Computed values

Ge(100)(2×1) with two H atoms per dimer (one on each Ge), etch step (*Ge)2(*GeH)GeF + HF(g) → (*Ge)(*GeH)GeF2 + *GeH (HF breaking the Ge-Ge back bond), simulation cell of 1.28 nm² by r2SCAN+rVV10 => Δμ<sub>z</sub> per cell (TS − initial surface, z pointing out of the surface) -0.04 e Å, transition-state Hirshfeld charge of the reacting fluorine atom -0.14 e, transition-state Hirshfeld charge of the reacting hydrogen atom 0.05 e, outward dipole moment of the cell with the products adsorbed, relative to the unreacted surface -0.16 e Å